compound & symmetry & case & functional & remark & net magnetic moment [μB/atom] & experiment \\
\hline
manganese oxide MnO$_{2}$ & No. 102 & at p = 4 GPa & PBE & - & 0.00 & - \\
Fe-Co-Mn-Ni compound FeCoMnNi & No. 47 & using the FeCoPtNi cell parameters & LDA & - & 1.30 & unstrained FeCoMnNi (fcc, Fm-3m): saturation moment per atom 0.19 μB (as-cast, not at 0 K) \\
copper chloride CuCl$_{2}$ & No. 164 & - & PBE+D3(BJ) & - & 0.33 & - \\
ZnMn3S4 & P-3m1 & at 1.5 GPa & PBE & - & 0.62 & - \\
Hf-Ni-Ga compound HfNi$_{12}$Ga$_{3}$ & No. 123 & - & PBEsol & - & 0.00 & - \\
lithium iridium fluoride LiIrF$_{6}$ & No. 148 & - & rSCAN & - & 0.25 & - \\
TiWAg2S4 & P3m1 & at 1 GPa & PBE & - & 0.05 & - \\
ordered VS$_{0.5}$Se$_{1.5}$ & No. 156 & - & PBE+D3(BJ) & - & 0.28 & - \\
chromium chloride Cr$_{2}$Cl$_{5}$ & No. 15 & - & PBE & - & 1.00 & - \\
NiPd & Pm-3m & - & LDA & - & 0.00 & - \\
CsTiTeSe & Pmm2 & - & optB88-vdW & - & 0.25 & - \\
Co2Pt3Ni & C2/m & - & LDA & - & 0.85 & - \\
NiTeO3F & P21/c & - & r2SCAN & - & 0.00 & - \\
Ti-Ru-Al compound TiRuAl$_{2}$ & No. 225 & at p = 4.5 GPa & PBEsol & doubtful & 0.10 & - \\
CuNiO4 & - & sheet, +2% biaxial strain in its plane & PBE+U & - & 0.18 & - \\
strontium lutetium nickel oxide Sr$_{2}$LuNi$_{3}$O$_{7}$ & No. 25 & - & r2SCAN & - & 0.32 & - \\
Cs$_{2}$Cu$_{2}$Cl$_{3}$Br$_{3}$ & No. 8 & - & LDA & - & 0.00 & - \\
cobalt hafnium vanadium silicide Co$_{4}$HfVSi$_{4}$ & No. 65 & - & PBEsol & - & 0.10 & - \\
rubidium vanadium bromide RbVBr$_{3}$ & No. 194 & using the RbVCl$_{3}$ cell parameters & PBEsol & doubtful: the run may have ended in a false, metastable or unconverged electronic or spin state & 0.48 & - \\
Mn-Co-Pt-Ni compound MnCoPtNi & No. 47 & +3% biaxial strain in (001), no Poisson relaxation & LDA & - & 1.13 & - \\
MoTeO$_{4}$ & No. 65 & - & PBE & - & 0.33 & - \\
chromium nitride CrN & No. 139 & -1.5% biaxial strain parallel to (001) & LDA & - & 0.00 & - \\
VSeS & No. 187 & using the WSeS cell parameters & PBE+D3(BJ) & - & 0.28 & - \\
aluminum vanadium oxide AlV$_{3}$O$_{6}$ & No. 146 & +2.4% strain applied along the [0001] axis & PBE & - & 0.60 & - \\
lithium aluminum manganese oxide LiAlMnO$_{4}$ & No. 62 & - & PBE+U & - & 0.43 & - \\
WVS4 & P-6m2 & - & r2SCAN+rVV10 & - & 0.15 & - \\
cadmium zinc manganese oxide CdZnMn$_{4}$O$_{8}$ & No. 22 & +3% biaxial strain in (001), no Poisson relaxation & LDA+U & - & 0.00 & - \\
Pb3V2Ge4O14 & P321 & - & PBE+U & - & 0.17 & - \\
W-Co-Pt-Ni compound WCo$_{3}$PtNi$_{3}$ & No. 115 & [110] axis strained by +2%, remaining dimensions unchanged & PBEsol & - & 0.41 & - \\
TaVSe5 & I4mm & - & r2SCAN & - & 0.12 & - \\
rutile-type NiF$_{2}$ & - & - & LDA+U & - & 0.00 & - \\
Ca-Mg-Mn-Bi compound CaMgMn$_{2}$Bi$_{4}$ & No. 25 & - & LDA & - & 0.00 & - \\